Al2O3 on Al0.25Ga0.75N(0001), N dangling bond (backed by three Ga) with S in place of the N (charge 0; 0.5 Å into the Al0.25Ga0.75N from the interface at the N face (000-1) of Al0.25Ga0.75N; nearest its centre are S at 0.0 Å, Ga at 2.3 Å and Ga at 2.3 Å) in a stack; PBEsol on HSE06 geometries (remark: atoms' shifts narrowly missed their lab check; one small model of the interface; the glass has partly ordered); initial-state N 1s binding-energy shift caused by the defect (mean over 2 atoms 3.5 Å from the defect's centre) 0.12 eV
GaN capped with SiO2 on its polar surfaces, Ga dangling bond (backed by three N) with Ge in place of the Ga (charge +2; 1.2 Å into the GaN from the interface at the Ga face (0001) of GaN; nearest its centre are Ge at 0.0 Å, N at 1.8 Å and N at 1.8 Å) in a stack; PBEsol on HSE06 geometries (remark: atoms' shifts narrowly missed their lab check; one small model of the interface); initial-state N 1s binding-energy shift caused by the defect (one atom 1.8 Å from the defect's centre, the 3rd highest in value of 3 sorts there) 1.91 eV; initial-state N 1s binding-energy shift caused by the defect (one atom 1.8 Å from the defect's centre, the 2nd highest in value of 3 sorts there) 2.01 eV; initial-state N 1s binding-energy shift caused by the defect (one atom 1.8 Å from the defect's centre, the highest in value of 3 sorts there) 2.07 eV; initial-state N 1s binding-energy shift caused by the defect (one atom 2.8 Å from the defect's centre) 1.15 eV; initial-state Ga 2p binding-energy shift caused by the defect (one atom 2.9 Å from the defect's centre, the lower in value of 2 sorts there) 1.18 eV; initial-state Ga 2p binding-energy shift caused by the defect (one atom 2.9 Å from the defect's centre, the higher in value of 2 sorts there) 1.25 eV